Calculations on the cubic WMo<sub>2</sub>Cr (1 1 0) surface (space group F-43m, cubic) (film thickness 8.7 Å) with DFT-r2SCAN (remark: doubtful) yield a γ<sub>surf</sub> of 3.1 J m-2.